With DFT-PBEsol, we obtain for a 2-atom Cu cluster on Si(100)-(2×1), with one NH2 and one H on each dimer, and every NH2 on the same side of the row (unreacted with the surface) (remark: the same calculation in r2SCAN+rVV10 missed its lab check; may include a change of the surface itself; an atom lies within the surface; a much lower form may have been missed; rests on an intact structure that is metastable against reacting with the surface; the heaped form may be barely stable, or a saddle) an energy of the heaped or upright form less the flat-lying form of 1.38 eV.
Calculations on a 2-atom iridium cluster on the α-cristobalite SiO2(101) surface functionalized with 4.9 NH2 groups per nm² (prior to any reaction with the substrate) with rev-vdW-DF2 (remark: the same calculation in r2SCAN+rVV10 missed its lab check; may include a change of the surface itself; rests on an intact structure that is metastable against reacting with the surface; the surface is metastable, as it has a lower form) yield an energy of the heaped or upright form less the flat-lying form of 0.29 eV.
Calculations on a cluster of 5 Zn atoms on the clean Ti termination of TiN(111) (prior to any reaction with the substrate) with RPBE (remark: the same calculation in r2SCAN+rVV10 missed its lab check; a larger cell may hold a lower, longer shape; the slab's magnetism may be an artefact) yield an energy of the heaped or upright form less the flat-lying form of 0.86 eV.